* Au2 Bi1 Si1 (R-3m): r²SCAN main component Vzz of the EFG tensor at Au 3.24 ×10²¹ V/m², asymmetry parameter of the electric field gradient at Au 0.00, abs(CQ) for Au 42.9 MHz, maximum gold nuclear quadrupole resonance (NQR) frequency 21.5 MHz
* Au1 Ir1 Ni1 Zn3 Zr3 (P-6): r²SCAN main component Vzz of the EFG tensor at Au 19.0 ×10²¹ V/m², asymmetry parameter of the electric field gradient at Au 0.00, abs(CQ) for Au 252 MHz, maximum gold nuclear quadrupole resonance (NQR) frequency 126 MHz
* Rb2AuBi (Cmcm): r2SCAN+rVV10 main component Vzz of the EFG tensor at Au -44.5 ×10²¹ V/m², asymmetry parameter of the electric field gradient at Au 0.11
* Ba2 Pt2 Sb1 (C2/c): r2SCAN+rVV10 main component Vzz of the EFG tensor at Pt 37.6 ×10²¹ V/m², asymmetry parameter of the electric field gradient at Pt 0.48
* Ca1 Ir1 O6 Te1 (P-31c): r²SCAN main component Vzz of the EFG tensor at Ir -29.5 ×10²¹ V/m², asymmetry parameter of the electric field gradient at Ir 0.17
* As2 Ba5 Bi1 (I4/mcm): r2SCAN+rVV10 main component Vzz of the EFG tensor at As 2.46 ×10²¹ V/m²
* Au2 La1 (P6/mmm): r²SCAN main component Vzz of the EFG tensor at La 2.97 ×10²¹ V/m², abs(CQ) for La 14.8 MHz, maximum lanthanum nuclear quadrupole resonance (NQR) frequency 3.17 MHz, main component Vzz of the EFG tensor at Au 35.6 ×10²¹ V/m², asymmetry parameter of the electric field gradient at Au 0.00
* Au1 Hf2 Pd2 (Cmcm): r²SCAN main component Vzz of the EFG tensor at Au -13.1 ×10²¹ V/m², asymmetry parameter of the electric field gradient at Au 0.07, abs(CQ) for Au 174 MHz, maximum gold nuclear quadrupole resonance (NQR) frequency 86.9 MHz
* In2 La3 Mg3 Pt1 (P-62m): r²SCAN main component Vzz of the EFG tensor at Pt -26.3 ×10²¹ V/m², asymmetry parameter of the electric field gradient at Pt 0.00
* Pt2 Ta1 V1 (P4/mmm): r²SCAN main component Vzz of the EFG tensor at Pt -12.9 ×10²¹ V/m², asymmetry parameter of the electric field gradient at Pt 0.06
* Br5 Hg1 Mn1 Rb1 (C2/c): r2SCAN+U+rVV10 main component Vzz of the EFG tensor at Hg -20.7 ×10²¹ V/m², asymmetry parameter of the electric field gradient at Hg 0.36
* Au1 Se2 Sn3 (I4/mmm): r2SCAN+rVV10 main component Vzz of the EFG tensor at Au -6.20 ×10²¹ V/m², asymmetry parameter of the electric field gradient at Au 0.00, abs(CQ) for Au 82.0 MHz, maximum gold nuclear quadrupole resonance (NQR) frequency 41.0 MHz
* CsHgTe2 (Cccm): r2SCAN+rVV10 main component Vzz of the EFG tensor at Hg -6.44 ×10²¹ V/m², asymmetry parameter of the electric field gradient at Hg 0.54
* Au1 La2 Pd1 (P2₁/m): r²SCAN main component Vzz of the EFG tensor at Au 17.7 ×10²¹ V/m², asymmetry parameter of the electric field gradient at Au 0.06
* Cs3AuPb4 (Pmmn): r²SCAN main component Vzz of the EFG tensor at Au -37.9 ×10²¹ V/m², asymmetry parameter of the electric field gradient at Au 0.10, abs(CQ) for Au 501 MHz, maximum gold nuclear quadrupole resonance (NQR) frequency 251 MHz
* Mn1 Pt1 Rh3 (P2₁/m): r²SCAN main component Vzz of the EFG tensor at Pt 0.95 ×10²¹ V/m², asymmetry parameter of the electric field gradient at Pt 0.67
* Fe2Rh7Pt2 (P-1): r²SCAN main component Vzz of the EFG tensor at Pt 1.54 ×10²¹ V/m², asymmetry parameter of the electric field gradient at Pt 0.46
* Er3Os4Ge13 (Pm-3n): r²SCAN main component Vzz of the EFG tensor at Os 2.83 ×10²¹ V/m², asymmetry parameter of the electric field gradient at Os 0.00, abs(CQ) for Os 58.9 MHz, maximum osmium nuclear quadrupole resonance (NQR) frequency 29.5 MHz
* Ag2 Br8 Ir1 K1 (P-1): r2SCAN+rVV10 main component Vzz of the EFG tensor at Ir -12.0 ×10²¹ V/m², asymmetry parameter of the electric field gradient at Ir 0.38, abs(CQ) for Ir 237 MHz, maximum iridium nuclear quadrupole resonance (NQR) frequency 121 MHz
* Ac2 Au1 O1 P2 (C2/m): r²SCAN main component Vzz of the EFG tensor at Au 55.3 ×10²¹ V/m², asymmetry parameter of the electric field gradient at Au 0.45, abs(CQ) for Au 732 MHz, maximum gold nuclear quadrupole resonance (NQR) frequency 378 MHz, asymmetry parameter of the electric field gradient at O 0.04
* Cu1 Ir1 Rh6 (C2/m): r²SCAN main component Vzz of the EFG tensor at Ir -2.30 ×10²¹ V/m², asymmetry parameter of the electric field gradient at Ir 0.97, abs(CQ) for Ir 45.3 MHz, maximum iridium nuclear quadrupole resonance (NQR) frequency 26.0 MHz
* Ca1 H8 Mg2 Os1 (P-3m1): r²SCAN main component Vzz of the EFG tensor at Os 1.15 ×10²¹ V/m², asymmetry parameter of the electric field gradient at Os 0.00, abs(CQ) for Os 23.9 MHz, maximum osmium nuclear quadrupole resonance (NQR) frequency 12.0 MHz
* Ir1 Ni3 Zn1 (P2₁/c): r²SCAN main component Vzz of the EFG tensor at Ir 2.97 ×10²¹ V/m², asymmetry parameter of the electric field gradient at Ir 0.77, abs(CQ) for Ir 58.6 MHz, maximum iridium nuclear quadrupole resonance (NQR) frequency 32.1 MHz
* Au1 Sn1 Y2 (Amm2): r²SCAN main component Vzz of the EFG tensor at Au -9.10 ×10²¹ V/m², asymmetry parameter of the electric field gradient at Au 0.73, abs(CQ) for Au 120 MHz, maximum gold nuclear quadrupole resonance (NQR) frequency 65.3 MHz